First-principles data

Within the study of doping limits (r²SCAN+rVV10, against HSE06's band edges), MgHg4Te5 (space group I-4m2) is found to have a n-type doping limit below the conduction-band bottom of -0.423 eV and a p-type doping limit above the valence-band top of -0.13 eV.
Within DFT (r2SCAN), monoclinic CaScH5 (space group C2/c) is found to have a bulk modulus of 59 GPa.